Calculated properties

## BiCr3(BO3)4 (R32, rhombohedral)
DFT-HSE06 results
optical permittivity ε_opt: 4.09
refr. index: 2.02
birefringence δ: 0.094
normal-incidence reflectance below the band gap: 0.114
αel: 23.9 Å³ per formula unit